Calculated properties

Calculations on tetragonal Hg2Zn5Te7 (I-4m2, no. 119) with HSE12s+SOC yield a V/N of 31 Å³ per atom.

With r2SCAN+D3(BJ), we obtain for triclinic C4H4GaI3N2 (P-1, no. 2) (at a pressure of 4 GPa) (remark: without LO-TO splitting) a maximum zone-center phonon frequency (no LO-TO splitting) of 3218 cm^-1.

With TM, we obtain for tetragonal ZrHfSi (I4/mmm, no. 139) a V/N of 19 Å³ per atom.

With DFT-LDA, we obtain for a free-standing 2D crystal of NbWTe4 a WF of 5.3 eV.

Calculations on triclinic C24H12Cl4N4O2S8 (P-1, no. 2) (at a pressure of 2 GPa) with vdW-DF yield an electronic density of states near the Fermi level (within about 0.4 eV) of 0.073 states/eV per atom.

Calculations on rhombohedral SrPd4O8 (R-3m, no. 166) (-3% (0001) biaxial strain) with r2SCAN meta-GGA yield a unit cell dimension a of 6.015 Å, a unit-cell edge length c of 18.25 Å, a density of 5.588 g/cm^3, an average nearest-neighbor distance of 2.068 Å, a minimum distance from Pd to its nearest neighbors of 2.014 Å and a longest Pd–neighbour distance in the first coordination sphere of 2.121 Å.

Calculations on trigonal SrAg2Te2 (P-3m1, no. 164) with GW (G₀W₀@r2SCAN) yield a computed energy band gap of 1.8 eV.

Calculations on trigonal TiWNbC3 (P3m1, no. 156) with WC (remark: doubtful: it includes the strain energy of another functional's geometry) yield a ΔEf of -0.5 eV per atom.

With r2SCAN+rVV10, we obtain for tetragonal MgCu5O6 (P4mm, no. 99) (at a pressure of 3 GPa) a density of 5.536 g/cm^3, an average nearest-neighbor distance of 1.925 Å and an average distance from the Cu site to its 4 nearest neighbors of 1.925 Å.

With evGW0@r2SCAN, we obtain for β-acetonitrile (C2H3N) (Cmc21) (at 3 GPa) a computed energy band gap of 10.2 eV.

Calculations on monoclinic Ti2Mo5 (C2/m, no. 12) with HSE06 hybrid DFT yield a computed energy band gap of 0.0 eV.

With r2SCAN meta-GGA, we obtain for rocksaline MgWN2 (remark: doubtful: two programs disagree under PBEsol) a me* of 0.48 m0.

Calculations on monoclinic ordered La4YSbSe0.5S1.5 (C2/m, no. 12) with DFT (PBEsol) yield a V/N of 29 Å³ per atom.

Calculations on monoclinic Sr2Ge3Se8 (C2/m, no. 12) (at a pressure of 2 GPa) with PET-OMAD-S (machine-learned potential) yield a V/N of 25 Å³ per atom.

Calculations on hexagonal Hf2ScN (P6_3/mmc, no. 194) (under biaxial strain of +3% in the (10-10) plane, other dimensions fixed) with r2SCAN meta-GGA (remark: doubtful) yield a strain energy Es of 28.27 meV atom⁻¹.

Calculations on K2Cd (P6/mmm) with SCAN+rVV10 yield an electronic density of states near the Fermi level (within about 0.2 eV) of 0.818 states/eV per atom and an average Fermi velocity of 5.354 10⁵ m/s.

With MACE-MPA-0 (machine-learned potential), we obtain for orthorhombic TaCu (Cmme, no. 67) (in the TaAu lattice) a Voigt–Reuss–Hill shear modulus of 22.30 GPa, a VRH Young's modulus of 57.89 GPa, a VRH Poisson's ratio of 0.298, a longitudinal sound velocity vl (polycrystalline) of 2.621 km/s, a speed of sound (shear waves, polycrystal) of 1.406 km/s and a Debye temperature from elastic constants of 178.4 K.

Calculations on cubic NbCo2Sn (Fm-3m, no. 225) with SCAN yield an electronic density of states near the Fermi level (within about 0.2 eV) of 0.341 states/eV per atom, an average Fermi velocity of 3.792 10⁵ m/s, a spin polarisation in the vicinity of the Fermi level of 85.38 % and a largest atomic spin magnetic moment of 1.464 Bohr magnetons.

Calculations on TiTaGaC (P-3m1) with DFT-LDA yield an electronic density of states near the Fermi level (within about 0.2 eV) of 0.300 states/eV per atom.

With DFT (PBEsol), we obtain for rhombohedral Ti2Ni5 (R-3m, no. 166) an electronic density of states near the Fermi level (within about 0.2 eV) of 1.457 states/eV per atom, a spin polarisation in the vicinity of the Fermi level of -52.55 % and a largest atomic spin magnetic moment of 0.673 Bohr magnetons.

With PET-OMAD-S+D3(BJ) (machine-learned potential), we obtain for monoclinic ordered Ga0.5Al0.5As (C2/m, no. 12) a Debye temperature from elastic constants of 303.6 K.

Calculations on trigonal ordered Ba0.5Sr0.5RhO3 (P3m1, no. 156) (+1.2% (0001) biaxial strain) with r2SCAN meta-GGA yield a V/N of 14 Å³ per atom.

With HSE06 hybrid DFT, we obtain for orthorhombic ordered HfTiCdAl0.5Ga0.5 (Pmm2, no. 25) a ΔEf of -0.2 eV per atom.

Calculations on orthorhombic Fr3NaBrCl3 (Amm2, no. 38) with PET-MAD-S 1.6 (machine-learned potential) (remark: without LO-TO splitting) yield a maximum zone-center phonon frequency (no LO-TO splitting) of 148 cm^-1.

With r2SCAN meta-GGA, we obtain for a free-standing 2D crystal of GeSb2Te4 (remark: doubtful: the k-points may have missed a band edge, or a crossing of bands) an electron affinity χ of 4.6 eV.

Calculations on tetragonal CeCoNiAs2 (P4/nmm, no. 129) with MACE-MPA-0 (machine-learned potential) yield a lowest ω_opt(Γ) (< 0 if imaginary) of -43.33 cm^-1.

With PBEsol+D3(BJ), we obtain for triclinic C18H10F2N2O4 (P-1, no. 2) an electronic density of states near the Fermi level (within about 0.4 eV) of 0.089 states/eV per atom.

Calculations on monoclinic Ga5AlP2Sb4 (C2, no. 5) (-1.6% (001) biaxial strain) with PET-MAD-S 1.6 (machine-learned potential) yield a V/N of 25 Å³ per atom.

Calculations on rhombohedral CrGaF6 (R-3, no. 148) with DFT (PBEsol) yield a V/N of 12 Å³ per atom.

With vdW-DF-cx, we obtain for orthorhombic Br (Pbcm, no. 57) a computed energy band gap of 1.1 eV.

With HSE06 hybrid DFT, we obtain for hexagonal La3Ag2NiSn3 (P-62m, no. 189) a B0 of 68 GPa.

Calculations on cubic SiTe2 (Pa-3, no. 205) ([111] axis strained uniaxially by -1.6%) with OFR2 yield a V/N of 25 Å³ per atom.